Simulation summary

Formula, Symmetry, System, Method, Remark, Result
Cd6SSeTe4, "P3m1, trigonal", -, HSE06, -, calculated lowest direct band-gap energy E_dir 1.079 eV
LiSe8, "Cm, monoclinic", -, HSE06, doubtful: it includes the strain energy of another functional's geometry, heat of formation -0.01 eV per atom
Pd2Ag, "I4/mmm, tetragonal", -, EAM (force field), -, V/N 15.4 Å³/atom
NpS, Fm-3m, +0.8% biaxial strain in the (001) plane, PBEsol, -, density ρ 11.20 g/cm³; average nearest-neighbour interatomic distance 2.697 Å; d_min(S–first shell) 2.697 Å; longest S bond length in the first coordination shell 2.719 Å; ε_zz (z normal to the (001) plane) -0.030 %
Ti2HfMoC4, "C2/m, monoclinic", -, CHGNet 0.3.0 (machine-learned potential), -, V/N 10.8 Å³/atom
GdInS2, "R-3m, rhombohedral", -, MACE-MPA-0 (machine-learned potential), -, lowest zone-center optical phonon frequency (negative if imaginary) 31.40 1/cm
YScAlIn3Te6, "C2, monoclinic", "C2 ordering, 40% unlike pairs", r2SCAN, -, electronic density of states near the Fermi level (within about 0.4 eV) 0.191 states/eV per atom
AlB2-type CrB2, "P6/mmm, hexagonal", +1.5% (0001) biaxial strain, BEEF-vdW, -, total magnetic moment per atom 0.49 Bohr magnetons per atom
VPtS3Se, "P3m1, trigonal", AFM stacking of FM (10-10) layers, r2SCAN+D3(BJ), -, V/N 19.2 Å³/atom
CsCdCl2Br, "P4/mmm, tetragonal", -, r2SCAN, -, heat of formation -1.70 eV per atom
VCuO2, "P6_3/mmc, hexagonal", -, PBEsol+DMFT, doubtful: the result may owe much to the strain of another method's geometry, calculated energy band gap 0.00 eV
ordered K3OCl0.5Br0.5, "Cmmm, orthorhombic", -, MACE-MPA-0 (machine-learned potential), -, V/N 28.5 Å³/atom
Ca3W2N6, "I4/mmm, tetragonal", -1% (001) biaxial strain, PET-OMat-S (machine-learned potential), -, V/N 13.6 Å³/atom
Nb6NiBi2, "P-62m, hexagonal", -, PET-OMat-S (machine-learned potential), -, heat of formation 0.12 eV per atom
LiYbSn, "P-6m2, hexagonal", -, MACE-MPA-0 (machine-learned potential), -, elastic stiffness constant C44 19.18 GPa; VRH Poisson's ratio 0.226; longitudinal sound velocity v_l (polycrystalline) 3.183 km/s; polycrystalline transverse sound velocity 1.893 km/s; θ_D from elastic constants 214.6 K
ordered Sr0.5Ca0.5CoIn4, "Pmm2, orthorhombic", -, PBEsol, -, heat of formation -0.26 eV per atom
Na2MnSnO4, "P2/m, monoclinic", AFM stacking of FM (010) layers, PBEsol, -, total magnetic moment per atom 0.00 Bohr magnetons per atom
ordered Mg0.5Cd0.5Se, "P-6m2, hexagonal", -, HSE06@PBE, -, calculated energy band gap 1.04 eV
C12H8N2O4, P-1, -, r2SCAN+D3(BJ), -, electron effective mass m* 0.97 m_e
CoTa2O6, P42/mnm, -, r2SCAN, -, largest atomic spin magnetic moment 2.688 μ_B
Pb7Se3Te4, R-3m, R-3m order with 29% unlike pairs, PBEsol, -, heat of formation -0.44 eV per atom
V2ZrPd4Ge2Si2, "Immm, orthorhombic", -, PET-OMat-S (machine-learned potential), without LO-TO splitting, highest phonon wavenumber at q = 0 (without LO–TO splitting) 385 1/cm
Sc6WO12, "R-3, rhombohedral", +2.4% (0001) biaxial strain, r2SCAN, -, mean in-plane stress (negative in compression) 7.025 GPa
CoRu5Sn6, C2/m, -, PBEsol, doubtful, total magnetic moment per atom 0.20 Bohr magnetons per atom